DFT results

| crystal | system | functional | Al-O internuclear distance for the bond formed in going from reactants to products [Å] | Mayer bond order (MBO) of the Al–O bond created during the reaction |
|---|---|---|---|---|
| transition state of the gas-phase ligand exchange Rh(acac)(cod) + Al(CH3)2Cl → Rh(cod)Cl + Al(acac)(CH3)2 | singlet path, step 1 of 2; acac: acetylacetonate, cod: 1,5-cyclooctadiene | ωB97X-D3(BJ) | 1.81 | 0.73 |
| reactant complex of the gas-phase ligand exchange Ir(acac)3 + AlH3 → IrH(acac)2 + AlH2(acac) | singlet; acac: acetylacetonate | ωB97X-D3(BJ) | 1.99 | 0.44 |